First-principles data

With r²SCAN+rVV10, we obtain for CeO<sub>2</sub>(111) grown on La<sub>3</sub>TaO<sub>7</sub>(110) a work of separation of 1.22 J/m², a shortest distance across of 2.09 Å and an interface dipole of 1.55 eV. With r²SCAN+rVV10 with HSE06 band edges, we obtain for I4/mmm Ba3In2O6(001) on Pnma SrZrO3(010) a valence offset (film less substrate) of 0.716 eV and a conduction offset (film less substrate) of -2.47 eV. With r2SCAN, we obtain for the (10-14) surface of MgZrO3 in R-3 a surface energy of 1.12 J/m². With r²SCAN+rVV10, we obtain for the Pd(001)/spinel-structured ZnGa<sub>2</sub>O<sub>4</sub>(001) interface (remark: this method failed a lab check: a work of adhesion's change between two substrates) a work of separation of 1.46 J/m², a work of adhesion (at most twice the metal's surface energy) of 1.46 J/m² and a contact angle of 108 degrees. Calculations on La<sub>2</sub>Si<sub>2</sub>O<sub>7</sub>(001) with a Ru(10-10) overlayer with r²SCAN+rVV10 with HSE06 band edges (remark: this method failed a lab check: a barrier's change between two metals on one substrate) yield an electron barrier of 3.49 eV and a hole barrier of 3.46 eV. With r²SCAN+rVV10, we obtain for Pt(111) grown on BaGeO<sub>3</sub>(001) (remark: this method failed a lab check: work of separation) a work of separation of 1.01 J/m². With r²SCAN+rVV10 with HSE06 band edges, we obtain for ML PtSe<sub>2</sub> contacted by Bi(01-12) (remark: this method failed a lab check: a barrier's change between two contacts, against spectra) an electron barrier of 0.633 eV and a hole barrier of 1.11 eV. With r²SCAN+rVV10, we obtain for the Ag(001)/Ta-terminated TaN(10−11) (tungsten carbide type) interface a work of separation of 2.86 J/m², a work of adhesion (at most twice the metal's surface energy) of 2.59 J/m², a contact angle of 0 degrees and a spacing of 2.34 Å.